formula  case  method  remark  result
thermal ALD of Mo on Mo(321) using MoO2Cl2 and SiH4  doses: 10 Pa for 2 s then 100 Pa for 10 s, with 5 s purges  a mean-field microkinetic model on optB88-vdW//rev-vdW-DF2 (worse than guessing on published processes)  this model missed its lab check; every site acts as a step edge in the model; some by-products' volatility is assumed; saturation is unsure, as dense layers rebuild the surface; no growth of Mo, with solid SiO2 favoured; that may be false, as this functional puts deposition too far uphill  net growth per cycle (GPC) of Mo at 100 °C 0.00 atoms/nm²; net growth per cycle (GPC) of Mo at 200 °C 0.00 atoms/nm²; net growth per cycle (GPC) of Mo at 300 °C 0.00 atoms/nm²; net growth per cycle (GPC) of Mo at 400 °C 0.00 atoms/nm²
thermal ALD cycle Mo(PF3)6 → purge → SiH2Cl2 → purge for Mo3Si on the Si-terminated (110) surface of Mo3Si  doses: 10 Pa for 2 s then 100 Pa for 10 s, with 5 s purges  a mean-field microkinetic model on RPBE//rev-vdW-DF2 (worse than guessing on published processes)  this model missed its lab check; no growth of Mo3Si; that may be false, as this functional puts deposition too far uphill  net growth per cycle (GPC) of Mo at 100 °C 0.00 atoms/nm²; net growth per cycle (GPC) of Si at 100 °C 0.00 atoms/nm²; net growth per cycle (GPC) of Mo at 200 °C 0.00 atoms/nm²; net growth per cycle (GPC) of Si at 200 °C 0.00 atoms/nm²; net growth per cycle (GPC) of Mo at 300 °C 0.00 atoms/nm²; net growth per cycle (GPC) of Si at 300 °C 0.00 atoms/nm²